Computed values

cubic SnNb3(211) slab by r2SCAN+rVV10 -> work function Φ 4.05 eV
Al2CoFe4(0001) slab (space group R-3m) by r2SCAN -> work function Φ 4.34 eV
Ga6Rh5(001) slab (space group Immm) by r2SCAN -> work function Φ 4.70 eV
CrSi (space group P213), (201) surface, no spin by r2SCAN -> work function Φ 4.66 eV [observed: CrSi (P213): work function = 3.47 eV (298 K)]
Ni2ScGe(10-12) slab (space group P63/mmc), ISPIN = 1 by r2SCAN -> work function Φ 3.88 eV
GaNi2Tb6(110) slab (space group Immm), ISPIN = 1 by r2SCAN -> work function Φ 3.50 eV
Pd2B(101) slab (space group Pnnm) by PBEsol -> work function Φ 5.23 eV
NbTi5C4(101) slab (space group C2/m) by r2SCAN -> work function Φ 4.11 eV
InBa(321) slab (space group Pm-3m) by r2SCAN -> work function Φ 2.81 eV
IrNb8Ta7C16(301) slab (space group P-1) by r2SCAN -> work function Φ 3.80 eV
HfTiB4 (space group P6/mmm), (10-13) surface by r2SCAN -> work function Φ 4.18 eV
ZrHf2N2(01-18) slab (space group R-3m) by r2SCAN -> work function Φ 2.76 eV
rock salt BiLu(100) slab (space group Fm-3m) by r2SCAN+rVV10 -> work function Φ 4.04 eV
Zr2Al (space group I4/mcm), (211) surface by r2SCAN -> work function Φ 4.02 eV
InLu2(11-24) slab (space group P63/mmc) by r2SCAN+rVV10 -> work function Φ 3.73 eV
Pt3Si4(20-3) slab (space group C2/m) by r2SCAN -> work function Φ 4.78 eV
Sn2CaBa(021) slab (space group Cmcm) by r2SCAN -> work function Φ 2.51 eV
Ru3Si(101) slab (space group P4/mmm) by r2SCAN -> work function Φ 4.82 eV
V2TiB4(114) slab (space group Immm) by r2SCAN -> work function Φ 4.08 eV
AlTa3C2 MAX phase(10-10) slab by r2SCAN -> work function Φ 3.87 eV
Co2Y2Si2C(111) slab (space group C2/m) by r2SCAN -> work function Φ 3.63 eV
Nb5TaC4(001) slab (space group C2/m) by r2SCAN -> work function Φ 3.27 eV
CrV6Si(201) slab (space group Pm-3) by r2SCAN -> work function Φ 4.41 eV
Ru(110) slab (space group Fm-3m) by r2SCAN -> work function Φ 4.38 eV [observed: Ru (hexagonal close packed, P63/mmc): work function = 4.71 eV]
antiperovskite SnSr3O(211) slab by r2SCAN+rVV10 -> work function Φ 2.24 eV
Ta2KTe4(100) slab (space group C2/m) by r2SCAN -> work function Φ 1.77 eV
Zr4GeN2(023) slab (space group Cmcm) by r2SCAN -> work function Φ 3.39 eV
PtIn2 (space group Fm-3m), (211) surface by r2SCAN+rVV10 -> work function Φ 4.31 eV
Pd2Sr2Sb(31-1) slab (space group C2/c) by r2SCAN+rVV10 -> work function Φ 3.26 eV
Be3Ta(11-26) slab (space group R-3m) by r2SCAN -> work function Φ 4.43 eV
V5C2(11-1) slab (space group C2/c) by r2SCAN -> work function Φ 3.74 eV
SnHf4C3(10-10) slab (space group P63/mmc) by r2SCAN+rVV10 -> work function Φ 3.68 eV